First-principles data

| Compound | Method | Ea from the adsorbed reactant [eV] | Ea,app (from the gas-phase reactant) [eV] |
|---|---|---|---|
| the reaction CH2CCHCHCHCCH* → CHCCHCHCHCCH* + H* on Rh(100) | RPBE//rev-vdW-DF2 | 0.27 | -4.03 |